Computed values

Calculations on Zr₅Sc (space group Cm) with r2SCAN yield a formation enthalpy of 0.00 eV atom⁻¹.

Calculations on CrNi12Si3 (space group P4/mmm) with r2SCAN yield a formation enthalpy of -0.31 eV atom⁻¹.

Calculations on Ir₅CoMo₂ (space group Amm2) with r2SCAN yield a formation enthalpy of -0.29 eV atom⁻¹.

Calculations on SnAgNaI₄ (space group Imma) with r²SCAN+rVV10 yield a formation enthalpy of -0.70 eV atom⁻¹.

Calculations on FeCl₆ (space group P1̄) with r²SCAN+U+rVV10 yield a formation enthalpy of -0.51 eV atom⁻¹.

With r²SCAN+rVV10, we obtain for C₈H₁₆Cl₅NbO₂ (space group P1̄) a formation enthalpy of -0.54 eV atom⁻¹.

With r2SCAN, we obtain for ZnIr₂Sr (space group R3̄m) a formation enthalpy of -0.32 eV atom⁻¹.

With r²SCAN+rVV10, we obtain for NaSeBr₄ (space group P1̄) a formation enthalpy of -0.64 eV atom⁻¹.

Calculations on CoMo₂ (space group I4/mcm) with r2SCAN yield a formation enthalpy of 0.13 eV atom⁻¹.

Calculations on WFe2B (space group Cmcm) with r2SCAN yield a formation enthalpy of -0.18 eV atom⁻¹.

With r2SCAN, we obtain for Ga₄Pt₃Pd (space group R3) a formation enthalpy of -0.68 eV atom⁻¹.

With r2SCAN, we obtain for Pd₃YAs₂ (space group P3̄m1) a formation enthalpy of -0.77 eV atom⁻¹.